With r²SCAN-D4//ωB97X-D3(BJ), we obtain for the product complex of the gas-phase ligand exchange Ti(CH3)2Cp2 + BH3 → TiH(CH3)Cp2 + BH2CH3 (singlet) (remark: not checked against measurements) an enthalpy at 298 K with respect to the infinitely separated reactants of -185.2 kJ/mol. With PBE0-D3(BJ)//ωB97X-D3(BJ), we obtain for the reactant complex of the gas-phase protolysis MoCp2Cl2 + N2H4 → Mo(NH2NH)CpCl2 + CpH (singlet) (remark: not checked against measurements) an enthalpy at 298 K with respect to the infinitely separated reactants of -36.3 kJ/mol. With PW6B95-D3(BJ)//ωB97X-D3(BJ), we obtain for the product complex of the gas-phase protolysis Rh(EtCp)(cod) + HI → Rh(cod)I + EtCpH (singlet; EtCpH: 1-ethylcyclopentadiene, cod: 1,5-cyclooctadiene) (remark: not checked against measurements) an enthalpy at 298 K with respect to the infinitely separated reactants of -41.9 kJ/mol. With r²SCAN-D4//ωB97X-D3(BJ), we obtain for the encounter complex of Ta(CH$_3$)$_3$Cl$_2$ and CH$_3$C(O)OH in the gas-phase protolysis yielding Ta(CH$_3$C(O)O)(CH$_3$)$_3$Cl and HCl (singlet) (remark: not checked against measurements) an enthalpy at 298 K with respect to the infinitely separated reactants of -42.0 kJ/mol. With PW6B95-D3(BJ)//ωB97X-D3(BJ), we obtain for the product complex of the gas-phase ligand exchange Ti(CH$_3$)Cl$_3$ + Al(N(CH$_3$)$_2$)3 → Ti(N(CH$_3$)$_2$)(CH$_3$)Cl$_2$ + Al(N(CH$_3$)$_2$)2Cl (singlet) (remark: not checked against measurements) an enthalpy at 298 K with respect to the infinitely separated reactants of -176.4 kJ/mol. Calculations on an intermediate of the gas-phase ligand exchange Ir(acac)(cod) + AlI3 → Ir(cod)I + Al(acac)I2 (singlet, with both the old and the new bonds; acac: acetylacetonate, cod: 1,5-cyclooctadiene) with r²SCAN-D4//ωB97X-D3(BJ) (remark: not checked against measurements) yield an enthalpy at 298 K with respect to the infinitely separated reactants of -126.1 kJ/mol. Calculations on the product complex of the gas-phase ligand exchange Mo(CH3)F5 + Al(CH3)3 → Mo(CH3)2F4 + Al(CH3)2F (singlet) with PW6B95-D3(BJ)//ωB97X-D3(BJ) (remark: not checked against measurements) yield an enthalpy at 298 K with respect to the infinitely separated reactants of -235.1 kJ/mol. Calculations on the product complex of the gas-phase ligand exchange BHCl2 + BH3 → BH2Cl + BH2Cl (singlet) with PBE0-D3(BJ)//ωB97X-D3(BJ) (remark: not checked against measurements) yield an enthalpy at 298 K with respect to the infinitely separated reactants of -116.8 kJ/mol.